First-principles data

[r²SCAN molecular dynamics] bare Ge(100), with buckled dimers (p(2×2)), recoil ejection of Ge from the surface, kick 50° from the outward normal at a random open azimuth to the Ge atom, which has 3 Ge-Ge bonds to the surface and is outermost, 1.28 nm² cell at 0 K, one trajectory after a recoil of 11.08 eV: potential energy gained by the system at time 158.71 fs = 4.71 eV, potential energy gained by the system at time 201.64 fs = 5.05 eV
[rev-vdW-DF2] bare Ni(111), ordered monolayer of the alcohol C10H5F17O (R-OH → RO* + ½ H2, R = 1H,1H,2H,2H-perfluorodecyl) (remark: this kind of calculation missed its lab check): packing density with the lowest energy per molecule among 2.4, 2.75 and 3.21 = 2.40 molecules/nm²
[ωB97X-D3(BJ)] reactant complex of the gas-phase abstraction TaH3Cp2 + Br → TaH2Cp2 + HBr, S = 1/2: Ta–H distance (bond broken in the reaction) = 1.75 Å, Mayer bond order of the Ta–H bond broken in the reaction = 0.90, Br–H distance (bond formed in the reaction) = 6.07 Å, Br-H Mayer bond order (bond formed by the reaction) = 0.00
[DFT (PBEsol)] α-cristobalite SiO2(101) with 4.9 single silanols per nm², band of the symmetric C-H stretch of CH2 bonded to C and Zn (one mode per cell) at the reacting site after the step O-SiMe3* + ZnEt2 → O-ZnEt* + SiMe3Et (earlier: SiMe3(NMe2) binds at O-H and loses NMe2 as HNMe2), 1.6 nm² cell (remark: not checked against measurements; the product may have lower forms): out-of-plane IR intensity per cell = 2.4 km/mol
[r²SCAN ΔSCF on r²SCAN+rVV10 geometries] bare Si0.5Ge0.5(100), with buckled dimers (p(2×2)), C atom (in C4H10Ga; bonded to 3 H and C; one of 2 alike) of reacted GaEt3 (split into C4H10Ga (on Ge) and C2H5 (on Si)), coverage 0.82 per nm² (remark: not checked against measurements; one random arrangement of the alloy; other products may be lower): shift in carbon 1s binding energy from that of carbon bonded to 3 H and one C in gaseous triethylgallium (TEG) = -0.82 eV, initial-state part of the C 1s shift (relative to C bonded to 3 H and C in gaseous GaEt3) = 0.86 eV, final-state contribution to the C 1s core-level binding-energy shift relative to C bonded to 3 H and C in gas-phase GaEt3 = -1.68 eV
[LC-ωPBE-D3(BJ)/SMD//B3LYP-D4] cleavage of the Sn–O bond by aqueous H2PO4⁻ in the Sn(OH)3-OSn(OH)3 cluster model of SnO2, explicit solvation by 3 further H2O, 1 mol dm⁻³ etchant, mechanism in which the metal first coordinates the new ligand (remark: this method missed its lab check; rough, as its top isn't a saddle; the metal has fewer neighbors than in many solids, so may react far more easily than its film; the metal may hold too few waters; ωB97M-V's barriers on metals are below measured ones; forms with a further bridge, which can be much lower, were left out): log10 k (Eyring, per bond, k in s⁻¹, 25 °C, 1 M etchant) = 5.6
[harmonic transition-state theory on rev-vdW-DF2] surface reaction CH4* → CH3* + H* over Si-terminated Mo3Si(110) with a preadsorbed CH3 density of 7.4 per nm², slab cell with a surface area of 1.35 nm² (remark: this method missed its lab check on clean surfaces' barriers; the layer rearranges into a lower form than its reference; the layer has a lower arrangement that the search missed; the barrier may be too high, as the path starts above the reactants' lowest state; the layer rearranges into a higher form than its reference, and a lower one may exist): log10 of the site-normalized backward rate constant in s⁻¹ at unit coverages, 300 °C = 9.2
[DD-r²SCAN] rutile SnO2 (space group P42/mnm), Sc on Sn's site, in its lowest form at each charge (remark: not checked against measurements): minimum principal component of the elastic dipole tensor, charge state -1, Fermi level at the valence band maximum (positive for expansion) = 1.8 eV, intermediate principal component of the defect elastic dipole in charge state -1, Fermi energy at the valence-band maximum, positive for a defect that expands the host = 3.4 eV, largest principal value of the elastic dipole tensor in charge state -1 with the Fermi level at the VBM (positive for lattice expansion) = 5.8 eV
[LAK on r²SCAN geometries] amorphous In-Ga-Zn oxide (In:Ga:Zn = 2:3:1), Zn atom (bonded to 4 O; to 5 O without the defect; 2.21 Å from the defect) at an O vacancy (charge 0; the missing O was bonded to 2 Ga and 1 Zn; nearest metals Ga at 0.9 Å, Ga at 2.0 Å, Zn at 2.2 Å, Zn at 2.9 Å and Ga at 3.2 Å) (remark: such values missed their lab check; a learned potential made the glass; includes a lasting rearrangement of the glass): ⁶⁷Zn NMR quadrupolar coupling parameter C_Q = 11.4 MHz
[r²SCAN+rVV10] layered hexagonal (held flat) ZnS with Mg on 4.17% of the cation sites, stress-free, one quasi-random Zn46Mg2S48 cell: effective coordination number of Zn = 3.3, average first-shell bond length of Zn = 2.301 Å, effective coordination number of Mg = 4.5, average first-shell bond length of Mg = 2.487 Å, effective coordination number of S = 3.4, average first-shell bond length of S = 2.309 Å
[r²SCAN on r²SCAN+rVV10 geometries] Ru(0001)-p(2×2)-O (θ = 1/4, hcp sites), surface Ru atom (bonded to 9 Ru, and to Br of the adsorbate; 1.2 Å below the adsorbate-free surface's top heavy atom; one of 3 alike) beside intact adsorbed SiBr4, coverage 0.99 × 10¹⁴ cm⁻² (remark: at best metastable, as a reacted form is lower): net Bader charge of the ruthenium atom in the ground state = 0.04 e, Bader charge on core-ionised Ru, counting the hole's positive charge = -0.24 e
[r²SCAN+rVV10] layered hexagonal (held flat) AlN with Zn on 8.33% of the cation sites and Zr on 8.33% of the cation sites, clamped to the wurtzite phase's (0001) plane at +1% biaxial strain, one quasi-random Al40Zn4Zr4N48 cell: average Bader charge of Al = 2.52 e, average Bader charge of Zn = 1.12 e, average Bader charge of Zr = 2.30 e, average Bader charge of N = -2.39 e
[r²SCAN+rVV10//rev-vdW-DF2] SiH3Cl(ads) → SiH3(ads) + Cl(ads) on MoSi2(112) (tetragonal, Si termination, Br precoverage 6.5 nm⁻²), slab cell with a surface area of 1.24 nm² (remark: the same calculation in rev-vdW-DF2 missed its lab check on clean surfaces' barriers; the surface itself rearranges; the layer rearranges into a higher form than its reference, and a lower one may exist; the layer has a lower arrangement that the search missed; the barrier may be too high, as the path starts above the reactants' lowest state): Ea,rev (from separately adsorbed products) = 2.13 eV
[DFT (r2SCAN)] IrSi (space group Pnma, no. 62), Au diffusion by exchange with a vacancy, Si-substitutional, in a pair with V_Si, axes chosen so that c > a > b (remark: not checked against measurements): solute–vacancy binding energy (positive = attractive) = 0.62 eV
[ωB97M-V/SMD//B3LYP-D4] AcOOH-mediated oxidation of the silicon model compound Si(OH)3–SiH2F at its Si–Si bond in water, multistep oxidation in 1 M etchant with 3 extra explicit solvent waters (remark: this method missed its lab check; the change with temperature is unreliable; a lower path may exist): activation free energy at 80 °C (largest rise from the reactants or any earlier minimum) = 70.7 kJ mol⁻¹, log10 k (Eyring, per bond, k in s⁻¹, 80 °C, 1 M etchant) = 2.4
[r²SCAN+rVV10] Mn/Au(111) (single adatom, 1.5% biaxial tensile strain) (remark: not checked against measurements): adatom migration barrier for hopping in the most favourable direction = 0.066 eV, exchange-mechanism migration barrier of the adatom at the surface = 0.504 eV
[r²SCAN molecular dynamics] Si(100)-(2×1), with one Br on each dimer atom, recoil ejection of Si from the surface, kick along the outward normal to the Si atom, which has 4 Si-Si bonds to the surface and lies 3.31 Å below the highest atom, 1.18 nm² cell at 0 K, one trajectory after a recoil of 17.93 eV: E⊥(Si) at t = 4.92 fs = 16.38 eV, E⊥(Si) at t = 10.21 fs = 13.58 eV, E⊥(Si) at t = 14.98 fs = 12.04 eV, E⊥(Si) at t = 21.01 fs = 10.37 eV, E⊥(Si) at t = 27.65 fs = 7.57 eV, E⊥(Si) at t = 35.64 fs = 4.50 eV
[PBE0-D3(BJ)//ωB97X-D3(BJ)] the gas-phase dissociation ScCl2(NHtBu) → ScCl(NHtBu) + Cl (remark: not checked against measurements): 0 K bond dissociation energy = 5.29 eV
[B3LYP-D4/C-PCM] the intermediate in the aqueous cleavage of the Ge-O bond of GeH(SiH3)2-OH (a cluster model of SiGe) by acid hydrolysis with H3O⁺, 3 further explicit waters, etchant at 1 mol/L, associative path; at this point: adduct: d(Ge–O) for the bond to the leaving group = 2.525 Å
[HSE06 on r²SCAN+rVV10 geometries] polar Pca2₁ HfO2 containing Sc on 12.5% of cation sites together with compensating O-site vacancies on 3.12% of O sites, (111) film, 0% biaxial strain, Hf28Sc4O62 SQS cell, homogeneous polarization switching via Pbcm with O crossing the cation planes (remark: not checked against measurements): ferroelectric switching energy barrier = 184.2 meV per formula unit
[DFT (PBEsol)] Ru at the coherent interface of Rh(111) with Ru(0001), area per solute 0.75 nm², surface cell ratio 1:1, relative rotation 0°, residual Ru strain -0.6% / -0.6% (remark: the same calculation in r2SCAN missed its lab check; an idealized interface, with no sites tried inside the Ru; the conductor would break within itself first): solute-induced change in the work of separation per solute atom in the Rice-Wang model, solute on the Ru side after fracture (negative = embrittling) = 1.53 eV
[HSE06 ΔSCF on r²SCAN+rVV10 geometries] amorphous HfO2 with 6.7 OH per nm², C atom (bonded to 3 H and C; one of 4 alike) of intact adsorbed SiH3(NiPr2), coverage 0.84 per nm² (remark: not checked against measurements; one small patch, and a learned potential made the glass): C 1s binding energy shift relative to C bonded to 3 H and C in gas-phase SiH3(NiPr2) = -0.46 eV
[RPBE//rev-vdW-DF2] adsorbed CH3CHCH3 on Al-terminated NiAl(100) (remark: the same calculation in rev-vdW-DF2 missed its lab check): ΔE_form (ref. CH4(g) and H2(g)) = 1.92 eV
[DFT (r2SCAN)] InAlP2 (P-4m2) with 1.56% Se substitution for P (3.4×10²⁰ cm⁻³), long-range-ordered alloy, regularly spaced neutral dopants, constrained to the pristine r2SCAN cell, no SO coupling (remark: the same calculation in HSE06 missed its lab check; the sampled k-points may miss some valleys): Fermi level with the valence band maximum set to zero = 2.081 eV, m*_opt (electrons) = 0.433 m_0, Drude plasma frequency = 1.04 eV
[RPBE on rescaled r²SCAN geometries] WSi2 (space group I4/mmm, no. 139), freestanding (110) thin film (t = 1.14 nm), 5-atomic-layer slab, ordered O adsorption on the top side at a coverage of 5.6 × 10¹⁴ atoms/cm², conduction along [1-10] at 300 K (remark: not checked against measurements): ballistic conductance per unit width = 5.49 G₀/nm, area-normalized ballistic conductance = 0.371 ×10¹⁵ S/m², ballistic conductance per area normalized to the bulk value = 2.79, conductivity ratio σ/σ_bulk assuming equal, constant relaxation times = 1.10, ballistic conductance normalized to the clean-film value in the same crystallographic direction = 0.849
[r²SCAN with half a core hole] amorphous In-Zn oxide (In:Zn = 2:1), O atom (neighbours Zn at 2.07 Å (which has 4 O), In at 2.12 Å (4 O), In at 2.17 Å (6 O), In at 2.24 Å (6 O)), defect-free, quenched sample 1, 1 eV broadening, energy scale calibrated to ZnO's measured peak (remark: such values missed their lab check; a learned potential made the glass): O K-edge onset energy (σ = 0.25 Mb) = 531.56 eV, center of gravity of the O K-edge absorption from 528 to 548 eV = 538.43 eV, O K-edge NEXAFS peak position (1st of 3) = 535.6 eV, absorption peak position E_peak at the O K edge (peak 2 of 3) = 537.8 eV, energy position of peak 3 of 3 in the O K-edge absorption spectrum = 543.9 eV
[harmonic transition-state theory on optB88-vdW//rev-vdW-DF2] the reaction IrCl(CO)3* → IrCl(CO)2* + CO* on Ir(111) precovered with 7.8 O per nm², 1.03 nm² cell (remark: the same calculation in rev-vdW-DF2 missed its lab check on clean surfaces' barriers; the layer rearranges into a higher form than its reference, and a lower one may exist; may be too fast, as any rise to the separated fragments isn't counted): log10 of the forward rate coefficient in s⁻¹ at 200 °C = 8.6, log10 of the forward rate coefficient in s⁻¹ at 300 °C = 9.3, log10 of the forward rate coefficient in s⁻¹ at 400 °C = 9.8, common logarithm of the reaction probability per surface collision from the gas phase at 300 °C, layer blocking not included = 0.0
[HISS] substitutional Se at the N dangling-bond site (two Si neighbours) close to the Si3N4/Al0.25Ga0.75N polar-face interfaces, 3.3 Å into amorphous Si3N4 from interface 1 (metal-polar Al0.25Ga0.75N(0001)/Si3N4) (remark: one site in one model; the defect moves or rebonds away from this site; not checked against measurements): passivation reaction energy (negative if exothermic) exchanging atoms with trigonal Se and N2 molecules (Fermi level at mid-gap of Al0.25Ga0.75N) = 0.87 eV
[HSE06-D3(BJ)//r²SCAN+rVV10] otherwise clean InAs(001)-β2(2×4), reaction Cl* + H* → HCl(g) (recombinative desorption) at a threefold atom at the trench's edge and the dimer atom that it bears (In-Cl and As-H), 2.96 nm² cell (remark: not checked against measurements): E_rxn to fully separated products = 1.34 eV, reaction energy with products still adsorbed = 0.99 eV, energy needed to release the adsorbed product into the gas phase = 0.35 eV
[DFT (r2SCAN)] ordered In0.25Al0.75P (space group P-43m, no. 215), Ba at the In position, atomically ordered alloy: number of unpaired electrons (q = +1) = 0.0, number of unpaired electrons (q = 0) = 1, number of unpaired electrons (q = -1) = 0.0, Ba local moment for q = 0 (PAW sphere) = 0.04 Bohr magnetons
[r²SCAN+rVV10] amorphous Si2N2O with 1.7 NH2, 3.4 OH and 3.4 NH per nm², O atom (in O4Ru; bonded to Ru) of reacted RuO4 (turned into H2NO4Ru (with NH2 from the slab, on Si)), coverage 0.85 per nm² (remark: one small patch, and a learned potential made the glass; the surface is metastable, as it has a lower form; other products may be lower): length of the O–Ru bond = 1.66 Å, perpendicular height above the outermost heavy atom of the adsorbate-free substrate = 2.0 Å
[rev-vdW-DF2 on r²SCAN+rVV10 geometries] hydrogenated amorphous silicon carbonitride (SiCN:H) with 21% H (modelled as Si46N32C26H28), reaction Si-N + H2 → Si-H + H-N of one molecule with one Si-N bond, at one 1.81 Å bond picked as typical, with the attacked Si bonded to 3 N and 1 C, and the leaving N to 3 Si at angles of 113° and 121° to the bond (remark: barely checked against measurements; the glass is a bond-switching model; other bonds change too; this glass's gap and easiest reactions may be those of defects; probably about 0.2 eV too low, to judge by coupled cluster on molecules): transition-state energy relative to the gas-phase molecule and pristine glass = 2.49 eV, barrier to reaction from the molecule's energetically most favourable state beside the bond = 1.87 eV